Calculated properties

Compound	Case	Method	Remark	Quadrupole coupling constant C_Q of ¹¹⁵In [MHz]	Asymmetry parameter η of the electric field gradient tensor
underdense amorphous InGaZnO<sub>4</sub> of density 5.24 g/cm³	In atom (with a share of the trapped electrons; neighbours O at 2.08, 2.30, 2.40 and 2.42 Å; nearest metal Zn at 2.78 Å; 4.0 Å from the defect) at interstitial H (charge -1; as a hydroxyl; nearest metals Ga at 2.4 Å, Zn at 2.5 Å, Ga at 2.6 Å, Zn at 2.6 Å and Zn at 3.0 Å)	LAK on r2SCAN geometries	such values missed their lab check, which had only other elements; a learned potential made the glass; metals trap two of the electrons, and in HSE06 such forms are almost never as stable as charge +1; includes a lasting rearrangement of the glass	-461	0.47